Compound & Space group & System & Theory & Remark & Result \\
\hline
the gas-phase dissociative ionization e⁻ + GeH(NMe2) → Ge(NMe2) + H⁺ + 2 e⁻ & - & - & PBE0-D3(BJ)//ωB97X-D3(BJ) & not checked against measurements & E$_{th}$ (thermochemical, 0 K) 16.47 eV \\
amorphous InGaZnO4 of low density (5.53 g/cm³) & - & O atom (bonded to 1 In, 1 Ga and 1 Zn at 1.85 to 2.06 Å), defect-free, quenched sample 4 & r2SCAN & such values missed their lab check; a learned potential made the glass & ¹⁷O quadrupolar coupling constant C_Q 4.86 MHz; quadrupolar asymmetry 0.48 \\
gas-phase silylation Ru(CH3)Cp(CO)2 + Si2H6 → Ru(SiH3)Cp(CO)2 + SiH3CH3 & - & - & r²SCAN-D4//ωB97X-D3(BJ) & not checked against measurements & 298 K reaction enthalpy -120.0 kJ/mol \\
bixbyite indium(III) oxide & - & substitutional beryllium on the indium site, on the In site with 6 O neighbours at a mean 2.19 Å, net spin 2 μB at charge +1 and 1 μB at charge 0 & r2SCAN & the same atoms are lower as another defect; the host also self-traps holes; such energies were too low in their lab check & vertical absorption energy for exciting a valence band electron to the defect at charge +1 0.91 eV \\
hexagonal Os (osmium) & P6$_{3}$/mmc & free-standing 1.9 nm thick (10-10) film, 16 atomic layers, both faces Os-terminated and cut 0.79 Å above the next layer & PBEsol + non-self-consistent spin-orbit coupling on rescaled r²SCAN geometries & functionals differ widely on its moments & electronic density of states at the Fermi energy, N(E$_{F}$) 0.848 states/(eV atom) \\
a-HfO$_{2}$ with an OH site density of 6.7 sites/nm² & - & tetrakis(tert-butoxo)hafnium adsorbed on a full inhibitor layer of butylphosphonic acid (bound by BuPO3H2 + OH* → PC4H10O3* + H2O; 3.3 per nm²), 1.19 nm² cell, gas at 10 Pa & transition-state theory on HSE06-D3(BJ)//r²SCAN+rVV10 & not checked against measurements; crowded by its periodic images; one patch of a glass that a learned potential made; with estimated vibrations & log10 θ$_{eq}$ of the intact molecule at 250 °C, neglecting reactions -8.2 \\
SiHCl$_{3}$ adsorbed on the hydroxylated bixbyite Y$_{2}$O$_{3}$ (111) surface (3.1 bridging OH nm⁻²) & - & coverage 0.52 per nm², intact & ωB97M-V//r²SCAN+rVV10 & not checked against measurements; at best metastable, as a reacted form is lower in r2SCAN+rVV10 & adsorbate binding energy E$_{b}$ (more negative = stronger binding) -2.26 eV \\
Ar–Cr pair (neutral atoms, isolated) & - & lowest electronic state found, relative to the separate atoms & scalar-relativistic PBE0 & not checked against measurements & interaction energy ΔE$_{int}$ at 1.1 Å 51.56 eV; interaction energy ΔE$_{int}$ at 1.2 Å 35.13 eV; interaction energy ΔE$_{int}$ at 1.3 Å 24.13 eV; interaction energy ΔE$_{int}$ at 1.4 Å 16.59 eV; interaction energy ΔE$_{int}$ at 1.5 Å 11.41 eV; interaction energy ΔE$_{int}$ at 1.6 Å 7.885 eV \\
otherwise clean Si0.5Ge0.5(001)-2×1 & - & reaction H* + H* → H2(g) (recombinative desorption) at the two atoms of one dimer (Si-H and Si-H), 2.46 nm² cell & HSE06-D3(BJ)//r²SCAN+rVV10 & r2SCAN+rVV10 missed its lab check on barriers; one random arrangement of the alloy & ΔE‡ 2.42 eV; ΔE‡_rev (adsorbed products) 0.55 eV \\
clean (0001) face of ruthenium versus the (0001) face of β-Si$_{3}$N$_{4}$ carrying 6.0 OH and 6.0 NH groups per square nanometer & - & initial uptake of dicarbonyl(cyclopentadienyl)(ethyl)ruthenium with no inhibitor, precursor at 10 Pa & transition-state theory on r²SCAN+rVV10 (no better than guessing on published processes) & this method missed its lab check on sticking probabilities; first steps on ideal surfaces, not a film's selectivity; the slab has a lower form; this approach missed its lab check on selectivity; uptake on Ru(0001) may be too high & log10 of the uptake rate on Ru(0001) over that on hydroxylated Si$_{3}$N$_{4}$ at 150 °C 12.9; log10 of the uptake rate on Ru(0001) over that on hydroxylated Si$_{3}$N$_{4}$ at 250 °C 11.4; log10 of the uptake rate on Ru(0001) over that on hydroxylated Si$_{3}$N$_{4}$ at 350 °C 10.4 \\
RuI⁺ + I + 2e⁻ channel in electron ionization of gaseous RuI$_{2}$ & - & - & CCSD(T)//ωB97X-D3(BJ) & not checked against measurements; includes a large, rough spin-orbit shift & E$_{th}$ (thermochemical, 0 K) 10.51 eV \\
W3 cluster on H-terminated Si(111) (one H per top Si atom) & - & lowest form found, including any reaction with the surface & rev-vdW-DF2 & the same calculation in r2SCAN+rVV10 missed its lab check; it reacts with the surface, and a lower structure may well be missing & average adatom–adatom binding energy per atom of the cluster, isolated-adatom reference (positive = attractive) 0.75 eV; excess energy per atom relative to the bulk metal 2.70 eV; average energy per atom needed to remove all atoms of the cluster from the surface to vacuum as free atoms 6.03 eV \\
the reaction CH3C(CH)CHC(CH2)CH3* + O* → CH3C(CH)CHC(CH)CH3* + OH* on Ru(10-15) & - & - & r²SCAN+rVV10//rev-vdW-DF2 & not checked against measurements & surface reaction energy ΔE, each adsorbate in its own cell 0.04 eV \\
the gas-phase dissociative electron attachment e⁻ + GeMe2(NH2) → GeMe2⁻ + NH2 & - & - & PBE0-D3(BJ)//ωB97X-D3(BJ) & not checked against measurements & E$_{th}$ (thermochemical, 0 K) 1.99 eV \\
the Si vacancy on Mo/Si-terminated A15 Mo3Si(211) & - & ideal cut, lowest-energy termination & RPBE & the same calculation in r2SCAN missed its lab check on pure metals' adatoms; a lower path may exist; this ideal face wouldn't be stable in equilibrium & migration energy E$_{m}$ for motion across [01$\bar{1}$] 1.90 eV; diffusion activation energy normal to [01$\bar{1}$], including the defect formation energy, for the stoichiometric crystal at 300 °C 4.09 eV \\
Mo(110) with half a monolayer of O adsorbed at three-fold hollows in a (2×1) pattern & - & F atom (bonded to Hf; one of 2 alike) of intact adsorbed HfF4, coverage 0.89 per nm² & PBEsol ΔSCF on r²SCAN+rVV10 geometries & its lab check passed, but had no case like this & F 1s binding energy (referenced to the Fermi level, calibrated to one measured line) 684.88 eV \\
atomic Cl adsorbed on hydroxylated wurtzite ZnO(0001), with 5.6 bridging OH per nm² & - & coverage 0.92 per nm² & r²SCAN+rVV10 & the program warned about an electronic state; a self-trapped state could be lower; the gap nearly closes, so it's sensitive to the cell and method; the slab has an unscreened polarization field; a bond of the surface opens & shortest bond from adsorbate Cl to surface Zn 2.26 Å \\
gaseous Ir(CO)3 & - & name: tricarbonyliridium & binary-encounter-Bethe (BEB) theory on Hartree-Fock orbitals with an ωB97M-V threshold & not checked against measurements; Hartree-Fock's electronic state may differ from DFT's & total electron impact ionisation cross-section at 50 eV 11.7 Å²; total electron impact ionisation cross-section at 70 eV 12.9 Å²; total electron impact ionisation cross-section at 100 eV 13.1 Å²; total electron impact ionisation cross-section at 200 eV 11.1 Å²; total electron impact ionisation cross-section at 500 eV 6.86 Å²; total electron impact ionisation cross-section at 1000 eV 4.26 Å² \\
bare amorphous Al2O3 & - & Ti atom (in Cl3Ti; bonded to 3 Cl, and to 2 O of the surface) of reacted TiCl4 (split into Cl3Ti (on Al and O) and Cl (on Al)), coverage 0.90 per nm² & r²SCAN+rVV10 & one small patch, and a learned potential made the glass; other products may be lower & shortest Ti–Cl bond 2.17 Å; longest Ti-Cl bond distance 2.43 Å; shortest Ti–O bond length to the surface 1.84 Å; length of the longest bond from titanium to surface oxygen 1.99 Å; vertical distance above the highest heavy atom of the adsorbate-free surface 1.3 Å \\
bare Co(0001) & - & ordered monolayer of the thiol C12H23F3S (R-SH → RS* + ½ H2, R = 12,12,12-trifluorododecyl), 3.81 molecules per nm², 1 per cell & rev-vdW-DF2 & this kind of calculation missed its lab check; such changes were mostly too negative & work function shift ΔΦ on coating -1.06 eV \\
the reaction CH2OH* → CHOH* + H* on Si-terminated hexagonal MoSi2(10-11) & - & - & harmonic transition-state theory on rev-vdW-DF2 & this method missed its lab check on barriers & log10 of the reverse rate coefficient in s⁻¹ per surface site at 300 °C, for unit coverages of the reacting species 5.8 \\
parallel bilayer of PtSe2 on GaSe with its upper layer shifted 1/6 of the cell's long diagonal from AbbA AbC stacking & - & sites lettered from the bottom, anions in capitals, strained to a common lattice, AbbA BcA is at 1/3 & r²SCAN+rVV10 & not checked against measurements & stacking energy ΔE referenced to AbbA BcA 49.75 meV per unit cell; interlayer spacing d (between the facing atomic planes) 3.597 Å; electrostatic potential difference (vacuum above minus vacuum below) -111.2 mV \\
solid Mo(C16H20)H2 (C16H20 has SMILES CC(C)(c1ccc[cH-]1)C(C)(C)c1ccc[cH-]1) & - & molecular crystal, space group C2/c, 4 formula units per primitive cell & rev-vdW-DF2 & this method missed its lab check on differences between like compounds; this functional's sublimation energies depend on the pseudopotentials & static sublimation energy without vibrational contributions 122.8 kJ/mol; subl. enthalpy (298 K, ΔE$_{static}$ − 2RT approximation) 117.8 kJ/mol; negative of the intermolecular lattice energy 124.8 kJ/mol; single-molecule energy change on optimisation in vacuo from the solid-state geometry -2.0 kJ/mol \\
reaction 1/2 [RhCl3]2(g) + SiH3CH3(g) → Rh(s) + SiCl3CH3(g) + 3/2 H2(g) & - & - & r²SCAN+rVV10//rev-vdW-DF2 & this method missed its lab check, putting depositions too far uphill & ZPE-uncorrected reaction energy (electronic energies only) -4.38 eV; Gibbs free energy of reaction at 200 °C and 1 bar partial pressure of each gas -4.78 eV; Gibbs free energy of reaction at 300 °C and 1 bar partial pressure of each gas -4.86 eV; Gibbs free energy of reaction at 400 °C and 1 bar partial pressure of each gas -4.93 eV \\